First-principles data

formula  case  functional  remark  adsorption energy before reaction (negative if bound) [eV]  reaction energy (from the separated reactants to the separated products) [eV]  reaction energy (from the separated reactants to the separated products, at the best site found) [eV]
(101)-oriented alpha-cristobalite SiO2 with a silanol number of 4.9 OH/nm2 (all single silanols)  reaction O-SiH2(NHtBu)* + HCOOH → O-SiH2(O2CH)* + tBuNH2 (co-reactant's ligand exchange; following O-H* + SiH2(NHtBu)2 → O-SiH2(NHtBu)* + tBuNH2; the grafted Si is bonded to one O of the surface), slab area 1.63 nm² per cell  r²SCAN+rVV10  not checked against measurements  -0.73  0.02  -0.20